DFT results

1. HoAs(100) [Fm-3m]/Ba5Sb4(100) [Cmce] interface: r2SCAN+rVV10 with HSE06 band edges (remark: this method failed a lab check: a barrier's change between two metals on one substrate; 4f levels left out) n-SBH 0.0852 eV, p-SBH 0.629 eV